DFT results

According to HSE06, neutral Cu_i in CaCu8As4 [I4/m] (26-atom simulation cell, with respect to the elemental phases) (remark: doubtful: it includes the strain energy of another functional's geometry) has an E_f of 0.8 eV.
According to HSE06+D3(BJ), neutral Sb_Se (site 1 of 4) in Sb6S2Se4Te3 [P1] (30-atom simulation cell, with respect to the elemental phases) (remark: doubtful: it includes the strain energy of another functional's geometry) has an E_f of 0.8 eV.